1. CoGaGe (Pnma): r2SCAN wavelength of the reflectance dip 390 nm, R_min at the reflectivity dip 40 %
2. rhombohedral Au2SiBi (R-3m): r2SCAN wavelength of the reflectance dip 520 nm, R_min at the reflectivity dip 75 %
3. tetragonal Zr2CoRu (P4/mmm): r2SCAN wavelength of the reflectance dip 620 nm, R_min at the reflectivity dip 47 %
4. orthorhombic CaAgSi2 (Pnma): r2SCAN wavelength of the reflectance dip 510 nm, R_min at the reflectivity dip 39 %
5. SmNiSb2 (P4/nmm): r2SCAN wavelength of the reflectance dip 560 nm, R_min at the reflectivity dip 41 %
6. Y2CuAu3Al4 (P-4m2): r2SCAN wavelength of the reflectance dip 400 nm, R_min at the reflectivity dip 37 %
7. monoclinic Sc4PNS2 (P2/m): r2SCAN wavelength of the reflectance dip 610 nm, R_min at the reflectivity dip 19 %
8. La4C2N5 (C2/m): r2SCAN wavelength of the reflectance dip 530 nm, R_min at the reflectivity dip 22 %
9. monoclinic Ba2AgGa (P2_1/m): r2SCAN wavelength of the reflectance dip 420 nm, R_min at the reflectivity dip 36 %
10. tetragonal CaLaCo4B4 (P4/mmm): r2SCAN wavelength of the reflectance dip 410 nm, R_min at the reflectivity dip 36 %
11. orthorhombic PtAu2Ga6 (Immm): r2SCAN wavelength of the reflectance dip 520 nm, R_min at the reflectivity dip 50 %
12. tetragonal Sc2Ni2Zn (P4/mbm): r2SCAN wavelength of the reflectance dip 480 nm, R_min at the reflectivity dip 54 %